At the r2SCAN with half a core hole level, an O atom (neighbours Zn at 1.93 Å (which has 4 O), Zn at 1.97 Å (5 O), Zn at 2.03 Å (4 O), Zn at 2.03 Å (5 O)) in a-InGaZnO4 model prepared by cooling at 270 K/ps (no defects, quench no. 3, restructured to lower energy, spectral broadening 1 eV, energy calibration based on the experimental peak position of ZnO) (remark: such values missed their lab check; a learned potential made the glass) shows an O K-edge absorption onset at a cross section of 0.25 Mb of 532.63 eV, a centre of gravity of the oxygen K-edge X-ray absorption spectrum over 528–548 eV of 538.82 eV and an energy position E_max of the only O K-edge XAS maximum of 535.7 eV.